- tetragonal Br1 Cl1 Cs2 F2 (space group I4mm, no. 107): DD-r2SCANH calculated widest gap near the Fermi level 6.406 eV, calculated gap between filled and empty levels 6.406 eV
- BeP2 (space group C2/c), Li substituting for Be (site 2 of 2), 1 in 8: DFT-PBEsol calculated widest gap near the Fermi level 0.363 eV, calculated gap between filled and empty levels 0.000 eV